crystal & space group & functional & formation enthalpy [eV/atom] \\
\hline
Al$_{4}$Cu$_{3}$Ir & Cmmm & DFT (r2SCAN) & -0.45 \\